At the WC level, hexagonal intermetallic NiRu7 in P-6m2 shows a reflectance at 589 nm of 71.45 %, a refractive index at 589 nm of 4.703, an extinction coefficient at 589 nm of 5.776, a refractive index at 193 nm of 0.708 and an extinction coefficient at 193 nm of 2.560.
According to r2SCAN, Pb3Se4 in Pbam has a reflectance at 589 nm of 29.66 %, a refractive index at 589 nm of 3.197, an extinction coefficient at 589 nm of 0.753, a refractive index at 193 nm of 1.065 and an extinction coefficient at 193 nm of 1.833.
According to r2SCAN, inverse perovskite Sr3SnO (-3% equibiaxial strain in (001)) has a reflectance at 589 nm of 33.22 %, a refractive index at 589 nm of 3.181, an extinction coefficient at 589 nm of 1.254, a refractive index at 193 nm of 1.051 and an extinction coefficient at 193 nm of 1.359.
According to BEEF-vdW, monoclinic intermetallic Cr4Mo3 in C2/m (+2.25% equibiaxial strain in (001)) has a reflectance at 589 nm of 65.42 %, a refractive index at 589 nm of 3.890, an extinction coefficient at 589 nm of 4.592, a refractive index at 193 nm of 0.691 and an extinction coefficient at 193 nm of 2.685.